Calculated properties

compound  symmetry  system  theory  result
hexagonal Nd2Zn6Sn3  P-62m  -  r2SCAN  density 7.37 g/cm³; energy above competing phases 71 meV/atom; states at Fermi level 0.19 per eV per atom
tetragonal BaRu4B4  P42/n  -  r2SCAN  density 8.25 g/cm³; energy above competing phases 74 meV/atom; cohesive energy 6.06 eV/atom; states at Fermi level 0.73 per eV per atom
cubic LiFeAl4O8  F-43m  -  r2SCAN+U  density 3.85 g/cm³; energy above competing phases 36 meV/atom
trigonal MgMn2Se2S  P3m1  -  r2SCAN  density 3.72 g/cm³; energy above competing phases 16 meV/atom; cohesive energy 3.87 eV/atom
BaCeN2  P63/mmc  -  r2SCAN  density 6.83 g/cm³; energy above competing phases 18 meV/atom; cohesive energy 5.16 eV/atom
triclinic SbNOF6  P-1  no spin  r2SCAN+rVV10  density 3.67 g/cm³; cohesive energy 3.68 eV/atom
CdAlSiAs3  P31  -  r2SCAN  density 4.59 g/cm³; energy above competing phases 30 meV/atom; cohesive energy 3.30 eV/atom
orthorhombic Ac2Te3S2  Cmmm  -  r2SCAN  density 6.99 g/cm³; energy above competing phases 29 meV/atom; cohesive energy 4.51 eV/atom; states at Fermi level 0.16 per eV per atom